Calculations on interstitial Pt in alpha-quartz SiO2 (P3221) (charge -1, spin 1/2, about C1 symmetry, nucleus: O with 2 Si at 1.60 to 1.63 Å, 3.17 Å from the atom with the most spin) with HSE06 (remark: this charge is never the stable one) yield an a_iso(¹⁷O) of -13.6 MHz, an anisotropic ¹⁷O hyperfine coupling constant b (A∥ = a + 2b) of -2.15 MHz, an eQV_zz/h at the ¹⁷O nucleus of -5.60 MHz, an asymmetry parameter η of 0.21, a N↑ − N↓ in the atom's Voronoi cell of 0.020 electrons and an atomic s spin population ρs (PAW sphere) of 0.002 electrons.
With r2SCAN+rVV10, we obtain for InCl3 adsorbate on a bare α-Al2O3(0001) slab (coverage 0.73 per nm², intact) a minimum Cl-Al distance between adsorbate Cl and surface Al of 2.30 Å, a minimum In-O distance between adsorbate In and surface O of 2.18 Å and a largest change in d(In–Cl) from the free to the adsorbed molecule of 0.212 Å.
Calculations on MoCl5 adsorbed on a full inhibitor layer of aniline (bound by aniline + OH* → C6H6N* + H2O; 4.2 per nm²), less one molecule per cell, on amorphous HfO2 with 6.7 OH per nm² (1.19 nm² cell) with r2SCAN+rVV10 (remark: not checked against measurements; includes a rearrangement of the surface; one patch of a glass that a learned potential made) yield a molecular ΔE_ads (negative for binding) of -1.86 eV.
Calculations on the H2O/2OH defect from one additional water molecule in amorphous In-Ga-Zn-O (cation composition 3:1:1) (at a site beside a void where it rests at charge 0 as two hydroxyls, with O bonded to In at 2.18 Å, In at 2.25 Å, In at 2.27 Å, and O bonded to In at 2.20 Å, In at 2.21 Å, Fermi level at the conduction band minimum, against water vapour) with DD-PBE0 (remark: a learned potential made the glass; not checked against measurements, and a related check on crystals missed; without dispersion; one site in one model) yield an energy of formation for charge state 0 of -1.27 eV.
With harmonic transition-state theory on r2SCAN+rVV10//rev-vdW-DF2, we obtain for the reaction CHC(C)O* → CC(C)O* + H* on Ru(10-15) (remark: the same calculation in rev-vdW-DF2 missed its lab check on barriers) a log10 of the forward rate constant in s⁻¹ at 200 °C of 7.3, a log10 of the forward rate constant in s⁻¹ at 300 °C of 8.4, a log10 of the forward rate constant in s⁻¹ at 400 °C of 9.2 and a 300 °C reverse rate constant per site at unit coverages, log10(k/s⁻¹) of 7.0.
With r2SCAN-D4//ωB97X-D3(BJ), we obtain for the gas-phase dissociative electron attachment e⁻ + Sn(NMe2)3 → Sn(NMe2)2 + NMe2⁻ (remark: not checked against measurements) a thermodynamic energy threshold E_thr at 0 K of 0.42 eV.
Calculations on a N monovacancy in wurtzite gallium nitride (P63mc) (charge +2, spin 1/2, about C3v symmetry, nucleus: Ga with 4 N at 1.94 to 1.95 Å, 3.25 Å from the atom with the most spin) with r2SCAN on HSE06 geometries (remark: this charge is never the stable one) yield a ⁶⁹Ga nuclear quadrupole coupling eQV_zz/h of -4.44 MHz and a N↑ − N↓ in the atom's Voronoi cell of 0.002 electrons.
Calculations on the gas-phase reaction In(MeCp)3 → In(MeCp)2 + MeCp with CCSD(T)//PBE0-D3(BJ) (remark: not checked against measurements; a species has a lower, rearranged form) yield a bond-breaking enthalpy at 298 K of 204.1 kJ/mol.
With r2SCAN+rVV10, we obtain for an m-ZrO2 (110) slab in vacuum (P21/c, 8 cation layers) (with 3 H2O taken up on each face per 39 Å² cell) (remark: not checked against measurements) a deviation of the cation interplanar spacing d_1,2 from its bulk value (planes indexed from the surface, averaged over the two film surfaces) of 3.7 %, a deviation of the cation interplanar spacing d_2,3 from its bulk value (planes indexed from the surface, averaged over the two film surfaces) of -2.1 %, a deviation of the cation interplanar spacing d_3,4 from its bulk value (planes indexed from the surface, averaged over the two film surfaces) of 2.2 % and a deviation of the cation interplanar spacing d_4,5 from its bulk value (planes indexed from the surface, averaged over the two film surfaces) of -1.0 %.
With r2SCAN, we obtain for an O vacancy holding two H in amorphous In-Ga-Zn oxide (In:Ga:Zn = 1:2:1) (mean over sites) (remark: a learned potential made the glass; not checked against measurements) a reaction energy (eV/H) for vacancy filling from gaseous H2, empty q = 0, filled q = 0, Fermi level pinned at the CBM, negative = favorable of 0.10 eV and a reaction energy (eV/H) for vacancy filling from gaseous H2, empty q = +2, filled q = 0, Fermi level pinned at the CBM, negative = favorable of 0.07 eV.
With PBEsol ΔSCF on r2SCAN+rVV10 geometries, we obtain for an F atom (bonded to Si of the surface; one of 2 alike) of reacted ClF3 (split into ClF (with no bond to the surface) and 2 × F (on Si)) on H-capped Si(111) with H bonded 1:1 to the top-layer Si atoms (coverage 0.87 per nm²) (remark: other products may be lower) a F 1s BE (vs. E_vac of the adsorbate-free surface, one-point calibration to experiment) of 690.06 eV.
With rev-vdW-DF2//r2SCAN+rVV10, we obtain for the reaction WF6 → WF6* (between the inhibitors) at a full inhibitor layer of butanethiol (bound by BuSH → C4H9S* + ½ H2; 5.6 per nm²), less one molecule per cell, on bare TiN(100) surface (1.78 nm² cell) (remark: not checked against measurements; the inhibitors move aside, over an unknown barrier; the reference layer relaxed to a lower form) a reaction energy to the adsorbed products, relative to the separated reactants of -1.13 eV.